Within r²SCAN, V4SiSe4S4 [F-43m] is found to have a bulk modulus B of 55 GPa.
rock-salt NaF [Fm-3m] was studied in r²SCAN, where its ΔHf equals -2.95 eV/atom. In experiments on NaF (Fm-3m), the formation enthalpy is -576.5 kJ/mol (rocksalt, 298 K).
Within r²SCAN, Sr6BiO8 [Fm-3m] is found to have an elastic shear modulus of 51 GPa and a Young's modulus E of 128 GPa.
Hf2CoAl8 [P4/mmm] was studied in r²SCAN, where its cell volume per atom equals 16.1 Å3/atom.